When the (10-10) surface of Ti₂NbRu₆Al₃ (P-3m1) (3.7 Å thin film) is calculated with DFT (r2SCAN), the nearest-neighbor distance averaged over all atoms is 2.444 Å, the slab thickness d between the centres of the outermost atoms is 2.542 Å and the shortest interatomic distance is 2.224 Å.
We ran hybrid DFT (HSE06) on the (010) surface of Cd₄ZnS₄Se (Imm2) (8.1 Å thin film) and found that its nearest-neighbor distance averaged over all atoms is 2.450 Å, its slab thickness d between the centres of the outermost atoms is 6.776 Å and its shortest interatomic distance is 2.304 Å.